Crystal; Symmetry; Functional; Calculated Eg [eV]
orthorhombic AlGeO5Y; Pbam, #55; r2SCAN meta-GGA; 4.83
rhombohedral InMg2NbO6; R3, #146; r2SCAN+rVV10; 3.85